{"formula": "free-standing (-111) slab of monoclinic (P21/c) ZrO2 with 6 cation layers", "case": "dysprosium doping in the innermost layers, 2 Dy in place of Zr plus 1 O vacancy per 44 Å², bare surfaces", "xc": "r²SCAN on r²SCAN+rVV10 geometries", "remark": "not checked against measurements", "dopant solution energy per Dy atom, bixbyite Dy2O3 consumed and monoclinic ZrO2 released [eV per Dy]": 0.694, "absolute value of the change in the vacuum potential jump on dopant incorporation [eV]": 0.38}